| Compound | Symmetry | System | Functional | Remark | Result |
|---|---|---|---|---|---|
| wurtzite AlN | - | substitutional B on the Al site adjacent to a vacant N site, charge +2, spin 1/2, about Cs symmetry, nucleus: Al with 4 N at 1.88 to 1.91 Å, 3.0 Å from the atom with the most spin, mean of 2 alike | HSE06 | - | net spin within the atom's Voronoi cell 0.004 electrons; spin-up minus spin-down s occupation in the atom's PAW sphere 0.001 electrons; spin-up minus spin-down p occupation in the atom's PAW sphere 0.002 electrons; d-orbital spin population in the atom's PAW sphere 0.001 electrons |
| HfSiO4 | I4_1/amd | substitutional Sn on the Hf site, charge -1, spin 1/2, about D2d symmetry, nucleus: Hf with 8 O at 2.08 to 2.27 Å, 6.59 Å from the atom with the most spin, mean of 4 alike | PBEsol on HSE06 geometries | this charge is never the stable one | net spin within the atom's Voronoi cell 0.002 electrons |
| zinc-blende GaP | F-43m | substitutional O on the P site adjacent to substitutional S on the P site, charge +1, spin 1/2, about Cs symmetry, nucleus: P with 4 Ga at 2.36 to 2.37 Å, 9.81 Å from the atom with the most spin | PBEsol on HSE06 geometries | this charge is never the stable one | net spin within the atom's Voronoi cell 0.004 electrons |
| diamond cubic Si | - | substitutional Ge atom adjacent to the Cu interstitial, charge 0, spin 1/2, about C2v symmetry, nucleus: Ge with 4 Si at 2.39 to 2.44 Å and 1 Cu at 2.79 Å, part of the defect, 2.79 Å from the atom with the most spin | r²SCAN on HSE06 geometries | probably depends on the cell's size | net spin within the atom's Voronoi cell 0.008 electrons |
| monoclinic HfO2 | P21/c | Ti on Hf's site next to interstitial O, charge +1, spin 1/2, about C1 symmetry, nucleus: Ti with 7 O at 1.88 to 2.28 Å, part of the defect, 2.96 Å from the atom with the most spin | DD-PBE0 on HSE06 geometries | - | net spin within the atom's Voronoi cell -0.005 electrons |
| 3C-SiC | F-43m | vanadium (V, which isn't a vacancy) on Si's site, 3C polytype, charge -1, spin 1, about Td symmetry, nucleus: Si with 4 C at 1.88 to 1.89 Å, 4.35 Å from the atom with the most spin, mean of 6 alike | PBEsol on HSE06 geometries | not a gapped ground state in this method | net spin within the atom's Voronoi cell 0.005 electrons |
| ordered Hf0.5Zr0.5O2 | Pc | substitutional F on the O site adjacent to substitutional W on the Hf site, polar orthorhombic phase, Hf and Zr in alternate (001) planes, charge -1, spin 1, on the O site with 2 Hf and 1 Zr at a mean 2.11 Å, about C1 symmetry, nucleus: Zr with 7 O at 2.07 to 2.34 Å and 1 W at 2.81 Å, 2.81 Å from the atom with the most spin | PBEsol on HSE06 geometries | - | net spin within the atom's Voronoi cell -0.041 electrons |
| quartz (SiO2) | P3_221 | substitutional Hf on the Si site adjacent to substitutional Mg on the Si site, charge -1, spin 1/2, about C1 symmetry, nucleus: Si with 4 O at 1.61 to 1.62 Å, 3.14 Å from the atom with the most spin | r²SCAN on HSE06 geometries | HSE06, which gave the structure, may spread the hole too far | net spin within the atom's Voronoi cell 0.000 electrons |
| rutile SnO2 | - | substitutional Al on the Sn site adjacent to substitutional Al on the Sn site, charge -1, spin 1/2, about Cs symmetry, nucleus: Sn with 6 O at 2.06 to 2.09 Å, 4.67 Å from the atom with the most spin | PBEsol on HSE06 geometries | - | net spin within the atom's Voronoi cell -0.001 electrons |
| zinc-blende InP | - | substitutional O on the P site adjacent to a vacant In site, charge -1, spin 1/2, about Cs symmetry, nucleus: In with 4 P at 2.55 to 2.57 Å, 2.55 Å from the atom with the most spin | HSE06 | - | net spin within the atom's Voronoi cell 0.002 electrons; spin-up minus spin-down s occupation in the atom's PAW sphere -0.004 electrons; spin-up minus spin-down p occupation in the atom's PAW sphere -0.007 electrons; d-orbital spin population in the atom's PAW sphere 0.009 electrons |
| cubic Y2O3 | Ia-3 | Ca on Y's site next to N on O's site, charge +1, spin 1/2, on the Y site with 6 O at a mean 2.28 Å, about C1 symmetry, nucleus: Y with 6 O at 2.18 to 2.52 Å, 3.36 Å from the atom with the most spin | DD-PBE0 on HSE06 geometries | - | net spin within the atom's Voronoi cell 0.004 electrons |
| zircon (ZrSiO4) | - | substitutional F on the O site adjacent to substitutional La on the Zr site, charge +1, spin 1/2, about C1 symmetry, nucleus: Si with 4 O at 1.60 to 1.65 Å, 1.65 Å from the atom with the most spin | PBEsol on HSE06 geometries | the defect's images may have set the spin's place | net spin within the atom's Voronoi cell -0.005 electrons |